Computed values

compound, symmetry, functional, result
monoclinic Cd2TeS, "Cm, no. 8", PBEsol, density 5.462 g/cm³; avg. NN distance rNN 2.608 Å; unit-cell edge length a 16.08 Å; unit cell dimension b 4.369 Å; unit cell dimension c 7.517 Å; lattice parameter β (conventional cell) 117.7 deg
WNbMo2, Fm-3m, r2SCAN, atomic volume 16 Å^3/atom